Compound & Symmetry & Functional & D$_{calc}$ [g/cm^3] & Nearest-neighbor distance averaged over all atoms [angstrom] & a [angstrom] & c [angstrom] & Average distance from the Hf site to its 8 nearest neighbors [angstrom] \\
\hline
Zr$_2$HfO$_6$ & P-3m1, No. 164 & DFT-PBE & 7.627 & 2.206 & 3.606 & 8.834 & 2.206 \\